DFT results

| Crystal | Case | Functional | Remark | Activation energy (E$_a$) relative to the adsorbed reactant state [eV] | E$_{TS}$ − E(separately adsorbed products) [eV] |
|---|---|---|---|---|---|
| decomposition of surface-bound HCOOH to surface-bound CHOH and O on Mo(110) with 1.7 coadsorbed (CH$_3$)$_3$CN per nm² | 1.75 nm² of surface per periodic cell | rev-vdW-DF2 | this method missed its lab check on clean surfaces' barriers | 0.41 | 1.62 |